Simulation summary

cubic hafnium(IV) nitride was studied in MS1, where its calculated minimum direct energy gap equals 1.217 eV. Experimentally, it has a band gap of 1.8 eV (cubic Th3P4 type, nearly direct; spectroscopy combined with theory, soft X-ray spectroscopy).
Within OFR2, cubic Lu2PtPd in Fm-3m, #225 is found to have a volume of 19.5 Å³ per atom.
orthorhombic TiAl2Si in Cmcm, #63 (lattice fixed to that of ZrAl2Si) was studied in PBEsol+DMFT, where its maximum long-time d-shell magnetic moment in the paramagnetic phase equals 0.113 μ_B, its largest instantaneous d-electron local moment equals 1.674 μ_B and its quasiparticle mass enhancement equals 1.117.
rhombohedral CsKNb2O6 in R3m, #160 was studied in r2SCAN, where its static relative permittivity equals 16.5.
trigonal Co2Sn2Si in P-3m1, #164 was studied in LDA, where its enthalpy of formation equals -0.06 eV/atom.
Within PBEsol, tetragonal HfZrLi2 in P4mm, #99 is found to have a C13 of 21.78 GPa, a C33 of 32.75 GPa, a C44 of 22.68 GPa, a Poisson's ratio (Voigt–Reuss–Hill average) of 0.240, an aggregate compressional wave velocity V_P of 3.285 km s⁻¹ and a shear sound speed (polycrystalline) of 1.921 km s⁻¹.
cubic Ti3PbB in Pm-3m, #221 (lattice fixed to that of Ti3GaB) was studied in PET-OMat-S (machine-learned potential), where its lowest optical-branch frequency at the BZ center (negative for an imaginary mode) equals 146.5 1/cm.
Within rev-vdW-DF2, Mo4Cu in I4/m (remark: doubtful: it includes the strain energy of another functional's geometry) is found to have an enthalpy of formation of 0.23 eV/atom.
La3SnO in Pm-3m (-0.8% biaxial strain in the (001) plane) was studied in SevenNet-0 (machine-learned potential), where its lowest optical-branch frequency at the BZ center (negative for an imaginary mode) equals 35.84 1/cm.
Within PBEsol+SOC, cubic RbVN2 in Fd-3m, #227 is found to have an aggregate compressional wave velocity V_P of 6.391 km s⁻¹, a shear sound speed (polycrystalline) of 3.072 km s⁻¹ and a Θ_D (elastic) of 396.8 K.
Within MACE-MPA-0 (machine-learned potential), rhombohedral AuInSb in R-3m, #166 is found to have a lowest optical-branch frequency at the BZ center (negative for an imaginary mode) of 33.54 1/cm.
Within r2SCAN, tetragonal Y3Ru2Cd in P4/mmm, #123 (lattice fixed to that of Y3Ru2In) is found to have a bulk resistivity × MFP, c direction of 13.57 10⁻¹⁶ Ω m².